Simulation summary

pseudomorphic rhodium film two atomic layers thick on (111)-oriented copper; PBEsol (remark: the added element's arrangement is assumed); vacuum work function: 5.40 eV
a-InGaZnO (In:Ga:Zn = 1:4:1), Zn atom (with a share of the trapped electrons; neighbours O at 1.94, 1.97 and 2.19 Å; nearest metal Ga at 2.37 Å; 2.88 Å from the defect) at interstitial H (charge -1; as a hydroxyl; nearest metals Ga at 2.4 Å, Ga at 2.4 Å, Ga at 2.4 Å, Ga at 2.5 Å and Ga at 2.8 Å); LAK on r2SCAN geometries (remark: such values missed their lab check; a learned potential made the glass; it may ionize in a larger cell; metals trap two of the electrons, and in HSE06 such forms are almost never as stable as charge +1); ⁶⁷Zn quadrupolar coupling constant C_Q: 20.7 MHz; quadrupolar asymmetry: 0.51
pristine α-Al2O3(0001), ordered monolayer of the phosphonic acid C2H7O3P (R-PO(OH)2 → RPO3H* + H*, R = ethyl, H* on a surface anion), areal density 2.56 nm⁻², 1-molecule supercell; optB88-vdW on rev-vdW-DF2 geometries (remark: not checked against measurements; protons moved, so the layer isn't quite the equation's product; includes a rearrangement of the surface); reaction energy per molecule relative to the uncoated surface and gas-phase molecules (negative = favorable): -4.75 eV
elementary step CH3N(CH2)CH2CHN(C)CH3* → CH3N(C)CHCH2N(CH2)CH2* + H* at the Al/Co-terminated (110) surface of CoAl; harmonic transition-state theory on optB88-vdW//rev-vdW-DF2 (remark: the same calculation in rev-vdW-DF2 missed its lab check on barriers); 200 °C forward rate constant, log10(k/s⁻¹): 6.4; 300 °C forward rate constant, log10(k/s⁻¹): 7.5; 400 °C forward rate constant, log10(k/s⁻¹): 8.3; log10 of the backward rate constant in site⁻¹ s⁻¹ at 300 °C and unit coverages: 5.1
wurtzite GaN co-doped with Li (12.5% of cation sites) and Hf (25% of cation sites), σ = 0, monodomain, single SQS configuration, Ga30Hf12Li6N48; r2SCAN (remark: not checked against measurements); elastic tensor component C11: 256 GPa; elastic tensor component C12: 117 GPa; elastic tensor component C13: 105 GPa; elastic tensor component C33: 164 GPa; elastic tensor component C44: 76 GPa
CH3CHCH2* on Si-terminated C54-TiSi2(111); r2SCAN+rVV10//rev-vdW-DF2 (remark: the same calculation in rev-vdW-DF2 missed its lab check on binding energies); harmonic ΔG_ads at 200 °C, 10 Pa: 0.51 eV; harmonic ΔG_ads at 300 °C, 10 Pa: 0.79 eV; harmonic ΔG_ads at 400 °C, 10 Pa: 1.07 eV
Ta2N (No. 162), V_Ta–H complex, H coordinated by 3 Ta and 1 N, vacancy formation energy included, H referenced to H2 gas and removed Ta to elemental Ta; r2SCAN+rVV10 on rescaled r2SCAN geometries (remark: not checked against measurements); energy of solution ΔE_sol (ZPE not included): 2.16 eV; dissolution energy with r2SCAN zero-point correction: 2.23 eV
amorphous In-Zn mixed oxide with a molar In-to-Zn ratio of 1:1, O atom (bonded to 4 Zn; to 1 In and 3 Zn without the defect; 2.85 Å from the defect) at interstitial H (charge -1; as a hydroxyl; nearest metals Zn at 2.4 Å, Zn at 2.6 Å, Zn at 2.7 Å, Zn at 2.7 Å and Zn at 2.9 Å); r2SCAN (remark: such values missed their lab check; a learned potential made the glass; it may ionize in a larger cell; metals trap two of the electrons, and in HSE06 such forms are almost never as stable as charge +1; includes a lasting rearrangement of the glass); electric quadrupole coupling constant C_Q of the O-17 nucleus: 1.91 MHz; quadrupolar asymmetry: 0.81
Ni2Al3 (P-3m1), Al on Ni's site paired with one Ni vacancy; r2SCAN (remark: not checked against measurements; a lower path may exist); saddle-point volume minus initial-state volume for a jump along c: 6.0 Å^3; harmonic TST attempt frequency (Vineyard) for hops along c: 6.5 THz; unstable-mode frequency (magnitude) at the saddle point for diffusion along [001]: 1.8 THz
Si(100)-(2×1), with one H on each dimer atom, C atom (in CH3; bonded to 3 H, and to Si of the surface) of reacted ZnMe2 (split into CH3Zn (on Si) and CH3 (on Si)), coverage 0.85 per nm²; HSE06 ΔSCF on r2SCAN+rVV10 geometries (remark: not checked against measurements; other products may be lower); core-level C 1s binding-energy shift (relative to C bonded to 3 H and Zn in gaseous ZnMe2): -0.53 eV
a-InGaZnO (In:Ga:Zn = 1:1:2), O atom (bonded to 1 In, 1 Ga and 1 Zn at 1.86 to 2.10 Å), pristine structure from quench run 3; LAK on r2SCAN geometries (remark: such values missed their lab check; a learned potential made the glass); electric quadrupole coupling constant C_Q of the O-17 nucleus: 4.33 MHz
gaseous Mo(OH)4, name: tetrahydroxomolybdenum; ωB97M-V//ωB97X-D3(BJ) (remark: a ground state's spin is unsure); Mo 4d component of the MO hosting the attached electron after geometry relaxation of the anion: 69 %; O 2p component of the MO hosting the attached electron after geometry relaxation of the anion: 25 %; proportion of the added electron's orbital lying outside the occupied shells of the free atoms at the optimized anion geometry: 4 %; RMS radius of the excess-electron orbital in the relaxed anion: 1.4 Å
Ir(111), with a quarter layer of O in fcc hollows (2×2), Pt atom (in C9H15Pt; bonded to 8 C) of the adsorbed product of the step Pt(MeCp)Me3 → C9H15Pt* + H* (Pt(MeCp)Me3 dissociates at a C-H bond of the ring's methyl), coverage 0.98 per nm²; r2SCAN ΔSCF on r2SCAN+rVV10 geometries (remark: not checked against measurements; the product may have lower forms; less sure for a transition metal in a compound); core-level Pt 4f7/2 binding-energy shift (relative to Pt bonded to 8 C in gaseous Pt(MeCp)Me3, after adding the adsorbate-free surface's work function): 0.10 eV; initial-state part of the Pt 4f7/2 shift (relative to Pt bonded to 8 C in gaseous Pt(MeCp)Me3, after adding the adsorbate-free surface's work function): 2.09 eV; final-state (screening) part of the Pt 4f7/2 shift (relative to Pt bonded to 8 C in gaseous Pt(MeCp)Me3, after adding the adsorbate-free surface's work function): -1.99 eV
t-phase Hf0.5Zr0.5O2 (P42/nmc) with 12.5% Y (cation-site basis) and 3.12% compensating O vacancies (O-site basis), cell and ions relaxed to zero stress, single Hf14Zr14Y4O62 SQS cell; HSE06 (remark: not checked against measurements; the tetragonal cell is distorted, and is tetragonal only on average); average high-frequency dielectric constant ε∞: 4.46
amorphous Al2O3 capacitor with TiN(001) electrodes and 5.2 excess O atoms per nm², O atom (bonded to 2 Al at 1.83 to 1.89 Å and 1 La at 2.39 Å; bonded to the added La; 4.2 Å into the amorphous Al2O3 from the electrode's outer plane) at La on Al's site (3.6 Å into the amorphous Al2O3 from the electrode's outer plane) in a stack; r2SCAN (remark: one small model of the interface; the stack has a lower, rebuilt form; includes a wider rearrangement of the stack; atoms move off their sites); ground-state net Bader charge on the oxygen atom: -1.60 e; core-hole-induced increase in on-site electron occupation for bands within about 1 eV of EF: 0.00
coincidence interface of Ir(111) with N-terminated TiN(111), domain-matched at 16:13 surface unit cells, 13.9° twist, TiN carrying strains of 0.8% and 0.8%; r2SCAN (remark: an idealized interface); lowest formation energy of an interfacial Ir vacancy (against bulk Ir): 0.70 eV; lowest formation energy of an interfacial Ir interstitial (against bulk Ir): 0.1 eV
amorphous SiBCN network in which 8% of the atoms are hydrogen (simulation cell Si28B24N54C8H10), reaction Si-N + H2 → Si-H + H-N of one molecule with one Si-N bond, at one 1.9 Å bond picked for a low product, with the attacked Si bonded to 3 N and 1 C, and the leaving N to 1 B and 2 Si at angles of 103° and 154° to the bond; transition-state theory on r2SCAN+rVV10 (remark: not checked against measurements; the glass is a bond-switching model; other bonds change too; rough, as the saddle's unstable mode wasn't resolved; no tunnelling or back reaction); log10 of the attempt frequency in s⁻¹ at 25 °C, including the zero-point energy factor: 13.5; log10 of the attempt frequency in s⁻¹ at 400 °C, including the zero-point energy factor: 13.3; log10 of the attempt frequency in s⁻¹ at 900 °C, including the zero-point energy factor: 13.2
w-CoO(0001) with a bridging OH density of 5.7 × 10¹⁴ cm⁻² (Co native oxide model), reaction EtOH → OEt* + H* (by O-H scission; EtOH = ethanol), 1.40 nm² surface unit cell; r2SCAN+rVV10 (remark: not checked against measurements); reaction energy before product desorption, relative to the separated reactants: -1.32 eV
α-cristobalite SiO2(101) surface with 2.4 OSi(CH3)3 and 2.4 OH groups per nm², surface O atom (bonded to H and Si, and to Al of the adsorbate; 3.4 Å below the adsorbate-free surface's top heavy atom) beside intact adsorbed AlMe3, coverage = 0.61/nm2; r2SCAN+rVV10 (remark: one of several forms of this termination); d_O-H: 0.97 Å; d_O-Si: 1.67 Å; O–Al bond length to the adsorbate: 2.01 Å
an isolated pair of neutral Fe and Cd atoms, lowest electronic state found, head-on collision, by centre-of-mass energy; scalar-relativistic CCSD(T) (remark: not checked against measurements); distance of closest approach at 1 eV: 2.285 Å; distance of closest approach at 3 eV: 1.963 Å; distance of closest approach at 10 eV: 1.664 Å; distance of closest approach at 100 eV: 1.087 Å; distance of closest approach at 300 eV: 0.833 Å; distance of closest approach at 1000 eV: 0.609 Å
Nb2SnC MAX phase, Fuchs–Sondheimer p = 0, no grain-boundary scattering, averaged over orientations; r2SCAN + a Boltzmann size-effect model (remark: not checked against measurements; its bulk resistivity comes from a calculation that missed its lab check); electrical resistivity at T = 295 K for a square cross-section interconnect line with 5 nm width: 44.8 uOhm cm; electrical resistivity at T = 295 K for a square cross-section interconnect line with 10 nm width: 31.8 uOhm cm; electrical resistivity at T = 295 K for a square cross-section interconnect line with 20 nm width: 25.3 uOhm cm; electrical resistivity at T = 295 K for a square cross-section interconnect line with 50 nm width: 21.7 uOhm cm
monoclinic P21/c HfO2 doped with 6.25% Ce on the cation sites, epitaxially strained to the (001) plane of the polar phase at -1% biaxial strain, in its own lowest-energy orientation, single Hf30Ce2O64 SQS; r2SCAN+rVV10; ρ: 10.119 g/cc; effective polar-mode frequency: 348 cm^-1
vacancy-compensated Li-doped wurtzite Zn0.67Mg0.33O (Li on 8.33% of cation sites, vacancies on 4.17% of O sites), σ = 0, monodomain, single SQS configuration, Zn28Mg16Li4O46; HSE06 (remark: the same calculation in r2SCAN+rVV10 missed its lab check); d33 piezoelectric coefficient: 14.3 pm/V; d31 piezoelectric coefficient: -6.2 pm/V; d15 piezoelectric coefficient: -9.1 pm/V; d33,f piezo coefficient of a clamped thin film (c-axis direction): 7.98 pm/V
CH2CH2CH2CH2CH2 ring adsorbed on Al/Sc-terminated Al3Sc(111); rev-vdW-DF2; ZPE change on adsorption: 0.01 eV; q_Bader(ads): -0.10 e; adsorption-induced work function shift Δφ for a surface area of 1.16 nm² per adsorbate: -0.39 eV; ω_max of the adsorbate (harmonic): 2999 cm^-1
Pca2_1 Hf0.5Zr0.5O2(111) ferroelectric capacitor with V(111) electrodes under short-circuit boundary conditions, MFM stack with abrupt interfaces, single-domain ordered-alloy FE of 6 cation layers, BCC vanadium strained to the FE lattice, P counted from nonpolar cubic fluorite; spin-polarized r2SCAN+rVV10 on geometries relaxed without spin (remark: the same calculation in r2SCAN+rVV10 missed its lab check; an electrode reconstructed; includes any change in the interface's bonding); change in electron barrier height on polarisation reversal (pointing away from the electrode minus towards it): -0.21 eV
rutile SnO2 (P42/mnm), Pt on Sn's site, neutral, 1e20 defects/cm³, 300 K, relaxation-time approximation; r2SCAN + T-matrix and Boltzmann transport (remark: this method missed its lab check); phonon frequency at 50% cumulative lattice thermal conductivity: 2.9 THz; mean free path below which phonons carry 50% of the heat: 74 nm
otherwise H-covered Si(001)-2×1, reaction Ga(CH3)3(g) → Ga(CH3)2* + CH3* (dissociative adsorption) at neighbouring atoms of two dimers in one row (bare Ge and bare Ge), 2.36 nm² cell; rev-vdW-DF2//r2SCAN+rVV10 (remark: not checked against measurements); E(product) − E(separated reactants): -2.36 eV
a-InGaZnO (In:Ga:Zn = 5:1:6), O atom (bonded to 2 In and 2 Zn; 3.10 Å from the defect) at interstitial H (charge -1; as a hydroxyl; nearest metals Zn at 2.4 Å, Zn at 2.5 Å, In at 2.7 Å, Zn at 2.9 Å and Zn at 3.3 Å); r2SCAN (remark: not checked against measurements; a learned potential made the glass; it may ionize in a larger cell; metals trap two of the electrons, and in HSE06 such forms are almost never as stable as charge +1; without the cell's charged background, about 0.2 eV higher per unit of positive charge; with the core hole its sign may differ); O 1s binding energy shift in the initial-state approximation, relative to the O mean in the pristine film: -0.15 eV; initial-state ΔBE(O 1s) vs. the same atom without the defect: 0.07 eV
Mo(110) (clean surface), reaction MoO2Cl2 → MoOCl2* + O* at a full inhibitor layer of pivalic acid (bound by tBuCOOH → C5H9O* + O* + ½ H2; 2.6 per nm²), 1.54 nm² periodic slab, gas held at 10 Pa; transition-state theory on rev-vdW-DF2//r2SCAN+rVV10 (remark: not checked against measurements; from a constrained structure, not a true saddle; the inhibitors move aside, over an unknown barrier; the rate leaves out the wait in a deeper state, so may be far too fast; the top may be a constrained point on the way into the layer; with estimated vibrations); log10 of the net rate per site in s⁻¹ at 250 °C, ignoring competing reactions: -2.3; log10 of the net rate per site in s⁻¹ at 400 °C, ignoring competing reactions: -1.9; log10 of the net rate per site in s⁻¹ at 550 °C, ignoring competing reactions: -2.0
gas-phase dissociation SiHMe2Cl⁺ → SiMe2Cl⁺ + H; ωB97M-V//ωB97X-D3(BJ) (remark: not checked against measurements); 0 K dissociation energy: 0.49 eV
Ge dangling bond back-bonded to two Ge and one O near the SiO2/Ge(001) interface, 0.6 Å into the Ge from interface 1, total charge 0, reaction: Ge• + H2O → Ge-OH + H; HISS (remark: one path at one site in one model; the bonds that change differ from those named; the released atom ends up bonded, not free; an end point may not be fully relaxed; not checked against measurements); ETS relative to neutral DB + H2O(g): 1.14 eV; final-state energy relative to the isolated neutral dangling bond and gas-phase H2O: 0.74 eV
GaP, Ga_i, charge 0, spin 1/2, about Cs symmetry, nucleus: P with 4 Ga at 2.35 to 2.36 Å, 5.31 Å from the atom with the most spin, mean of 2 alike; HSE06 (remark: this charge is never the stable one; the state is in doubt; the isotropic part lacks core polarization); isotropic hfcc a(³¹P): 49.5 MHz; dipolar ³¹P hyperfine coupling T (A∥ = A_iso + 2T): 4.08 MHz